Calculated properties

At the r2SCAN+SOC level, tantalum(IV) oxide (TaO2) (I41/a) (remark: The undoped crystal's own electrons and holes change the coefficient by 10 μV/K or more up to 10¹⁸ per cm³ at 300 K, up to 10²⁰ at 600 K and up to 10²⁰ at 900 K, and the second set's often at heavier doping and lower temperature too. Those values, of which some even have their sign reversed, hang on the gap, and on giving electrons and holes the same relaxation time. r2SCAN usually makes a gap too narrow. HSE06 gives these bands a gap of 1.07 eV) shows a undoped carriers of each sign (300 K) of 4.8e+16 per cm³, a undoped carriers of each sign (600 K) of 6.3e+18 per cm³ and a undoped carriers of each sign (900 K) of 4.3e+19 per cm³.

According to r2SCAN+SOC, electrons in ZnAlPS (R3m) has a Seebeck coefficient at 600 K (doping 1e+18 per cm³) of -577 μV/K, a Seebeck coefficient at 600 K (doping 1e+19 per cm³) of -380 μV/K, a Seebeck coefficient at 600 K (doping 1e+20 per cm³) of -193 μV/K and a Seebeck coefficient at 600 K (doping 1e+21 per cm³) of -65 μV/K.

At the r2SCAN+rVV10 and r2SCAN level, Zn2Sn2Sb3P (C2) shows a mean electronic permittivity of 15.91.

According to DFT-HSE06, Lu3RuO7 (Amm2) has an electronic permittivity of 5.17, a refractive index of 2.27, a birefringence of 0.021, a reflectance below the gap of 0.151 and an electronic polarisability of 18.7 Å³ per formula unit.

According to r2SCAN+SOC, VN (I41md) (remark: The undoped crystal's own electrons and holes change the coefficient by 10 μV/K or more up to 10¹⁹ per cm³ at 300 K, up to 10²⁰ at 600 K and up to 10²⁰ at 900 K, and the second set's often at heavier doping and lower temperature too. Those values hang on the gap, and on giving electrons and holes the same relaxation time. r2SCAN usually makes a gap too narrow. HSE06 gives these bands a gap of 0.34 eV) has a undoped conductivity over relaxation time (a, 300 K) of 1.1 ×10¹⁸ per Ω m s, a undoped conductivity over relaxation time (a, 600 K) of 6.2 ×10¹⁸ per Ω m s, a undoped conductivity over relaxation time (a, 900 K) of 14 ×10¹⁸ per Ω m s, a undoped conductivity over relaxation time (c, 300 K) of 0.50 ×10¹⁸ per Ω m s, a undoped conductivity over relaxation time (c, 600 K) of 3.1 ×10¹⁸ per Ω m s and a undoped conductivity over relaxation time (c, 900 K) of 7.7 ×10¹⁸ per Ω m s.

At the DFT-r2SCAN level, LaBiCu2O2Se2 (P4mm) shows a strongest infrared line of 266 cm-1, a strongest infrared line's intensity of 3356 km/mol, a total infrared intensity of 6661 km/mol and a highest polar longitudinal frequency of 510 cm-1.

According to r2SCAN+rVV10, Mg3SnTe4 (P2/c) has a rms displacement at 298 K (Mg, a) of 0.138 Å, a rms displacement at 298 K (Mg, b) of 0.133 Å, a rms displacement at 298 K (Mg, c) of 0.138 Å, a rms displacement at 298 K (Sn, a) of 0.121 Å, a rms displacement at 298 K (Sn, b) of 0.115 Å and a rms displacement at 298 K (Sn, c) of 0.121 Å.

At the r2SCAN+rVV10 level, Ba2AuSe (Pmmn) shows a mean on site force constant (Ba) of 56 N/m, a mean on site force constant (Au) of 39 N/m and a mean on site force constant (Se) of 54 N/m.

At the HSE06+SOC level, rock-salt lutetium monobismuthide (Fm-3m) shows a undoped Seebeck coefficient with scattering by density of states (300 K) of -1 μV/K, a undoped Seebeck coefficient with scattering by density of states (600 K) of -3 μV/K and a undoped Seebeck coefficient with scattering by density of states (900 K) of -3 μV/K.

According to r2SCAN+rVV10, GePS (Pnna) (at 600 K) has a lattice thermal conductivity of 3.6 W/(m K), an isotopically pure lattice thermal conductivity of 3.7 W/(m K), a lattice thermal conductivity in 100 nm grains of 2.6 W/(m K), a lattice thermal diffusivity of 2.0 mm²/s, an isochoric heat capacity of 1.78 MJ/(m³ K) and a heat capacity weighted anharmonic linewidth percent of frequency of 1.7.

At the r2SCAN+rVV10 and r2SCAN level, CdZn3Te4 (P-43m) shows an elastic constant (C11) of 67.4 GPa, an elastic constant (C12) of 40.6 GPa and an elastic constant (C44) of 28.4 GPa.

At the DFT-r2SCAN level, Mg3MnN4 (Pmn21) (at 300 K) shows a frequency below which heat is carried (50%) of 96 cm-1 and a frequency below which heat is carried (90%) of 218 cm-1.